Computed values

AlNiSb [F-43m, No. 216], (1 1 0) surface plane, no spin | DFT-r2SCAN | work function 4.40 eV
Ca5CAs2 [Cmcm, No. 63] | DFT-r2SCAN | density ρ 2.33 g/cm³ | formation energy with respect to competing phases 138 meV per atom | cohesive energy 3.77 eV per atom | density of states at the Fermi energy 0.28 per eV per atom
In2Pt5Ba [C2/m, No. 12] | DFT-r2SCAN | volume per atom 20.4 Å³/atom
CoZn3O4 [P3m1, No. 156] | r2SCAN+U | incompressibility 149 GPa
Pt3CaP2F2 [C2/m, No. 12] | DFT-r2SCAN | formation energy from the elements -1.81 eV per atom
Cr2Ge [I4/mmm, No. 139] | DFT-r2SCAN | formation energy from the elements 0.07 eV per atom
Co2IBr3 [C2, No. 5] | r2SCAN+U | maximum on-site magnetic moment 2.58 μB | magnetization 0.00 T | energy of the lowest non-ferromagnetic order relative to the ferromagnetic state -25 meV per magnetic atom
WNbInN4 [P3m1, No. 156] | DFT-r2SCAN | net magnetization 0.02 Bohr magnetons per atom
Au3SbSe4 [P-1, No. 2] | r2SCAN+rVV10 | calculated energy band gap 0.06 eV
PtSr5C2S2 [Cm, No. 8] | DFT-r2SCAN | volume per atom 28.3 Å³/atom
Ru3B4 [P63/mmc, No. 194] | DFT-r2SCAN | formation energy from the elements -0.23 eV per atom
GaMn2ThSi [I4mm, No. 107] | DFT-r2SCAN | density ρ 7.91 g/cm³ | cohesive energy 4.51 eV per atom | density of states at the Fermi energy 0.511 per eV per atom